DFT results

bare β-Si3N4(0001), F atom (bonded to C, and to Si of the surface) of intact adsorbed octafluorocyclobutane, coverage 0.67 per nm² by r2SCAN+rVV10 (remark: the surface is metastable, as it has a lower form; at best metastable, as a reacted form is lower) => d_F-C 1.42 Å, bond length between adsorbate F and surface Si 1.95 Å, z − z(top heavy atom of the adsorbate-free surface) 1.1 Å
Si(111), with one CH3 on each top Si atom, F atom (bonded to C of the surface) of reacted XeF2 (split into Xe (with no bond to the surface), CH3F (with CH3 from the slab, with no bond to the surface) and F (on Si)), coverage 0.87 per nm² by r2SCAN+rVV10 (remark: other products may be lower) => bond length between adsorbate F and surface C 1.39 Å, z − z(top heavy atom of the adsorbate-free surface) 2.6 Å
clean (100) surface of TiN, F atom (bonded to C, and to Ti of the surface) of intact adsorbed CH3F, adsorbed at a surface density of 0.86 × 10¹⁴ per cm² by r2SCAN+rVV10 => d_F-C 1.41 Å, bond length between adsorbate F and surface Ti 2.33 Å, z − z(top heavy atom of the adsorbate-free surface) 2.2 Å